| compound | symmetry | method | result |
|---|---|---|---|
| monoclinic Ca2 Cu1 In3 | #8 | r2SCAN | states at the Fermi level per eV per atom of its element (Ca 3d) 0.39; states at the Fermi level per eV per atom of its element (Cu 3d) 0.090; states at the Fermi level per eV per atom of its element (In 5s) 0.038; states at the Fermi level per eV per atom of its element (In 5p) 0.44 |
| cubic Cu1 Ga1 Pt6 | #225 | r2SCAN | states at the Fermi level per eV per atom of its element (Pt 5d) 0.93; states at the Fermi level per eV per atom of its element (Cu 3d) 0.57; states at the Fermi level per eV per atom of its element (Ga 4s) 0.47; states at the Fermi level per eV per atom of its element (Ga 4p) 0.10 |
| TaVPd4 | C2/m | r2SCAN | states at the Fermi level per eV per atom of its element (Ta 5d) 0.58; states at the Fermi level per eV per atom of its element (V 3d) 0.90; states at the Fermi level per eV per atom of its element (Pd 4d) 0.16 |
| tetragonal Hf1 Nb1 Rh1 Ti1 | #99 | r2SCAN | states at the Fermi level per eV per atom of its element (Hf 5d) 0.84; states at the Fermi level per eV per atom of its element (Ti 3d) 1.16; states at the Fermi level per eV per atom of its element (Nb 4d) 1.07; states at the Fermi level per eV per atom of its element (Rh 4d) 0.55 |